Computed values

[r2SCAN] Zr2FeAu (space group P4/mmm): ΔH_f = -0.32 eV/atom
[r2SCAN+rVV10] Mg3In2I8 (space group C2/m): ΔH_f = -0.94 eV/atom
[r2SCAN] Sc5BeAl4 (space group P4/mmm): ΔH_f = -0.40 eV/atom
[r2SCAN] W3FeB4 (space group Pmm2): ΔH_f = -0.33 eV/atom